Simulation summary

We ran r2SCAN on HSE06 geometries on Zn-site Ag (Ag_Zn) in zinc monoxide (charge 0, spin 1/2, about C3v symmetry, nucleus: Zn with 4 O at 1.94 to 1.98 Å, 3.3 Å from the atom with the most spin, mean of 6 alike) and found that its eQV_zz/h (⁶⁷Zn) is -5.52 MHz and its Voronoi spin population of the atom is 0.000 electrons.